First-principles data

crystal & space group & system & functional & result \\
\hline
tetragonal SnTaTi2 & P42/mmc & point defect Ta_Sn^{0}, 32-atom supercell, elemental reference states & DFT-PBEsol & energy of formation 0.4 eV \\
TaNb5Mo6 & C2/m & Mn substituting for Nb (site 3 of 3), 1 in 10 & DFT-PBEsol & ΔE_sub 0.8 eV \\
cubic Mn4HfSc & F-43m & point defect Fe_Mn, on 1 of 16 sublattice sites & PET-OMat-S (machine-learned potential) & ΔE_sub 0.0 eV \\
Nb2Pt3 & Immm & (001) surface, 21.2 Å film & DFT-HSE06 & calculated Eg 0.0 eV \\